BeSiAs2 (Pmn21, orthorhombic); SOGGA11; elastic Debye temperature 427.7 K
indium manganese zirconium selenide In2MnZr2Se6 (C2/m, monoclinic), (010) facet, 11.3 Å thick film; HSE06 hybrid DFT; ionization potential 5.41 eV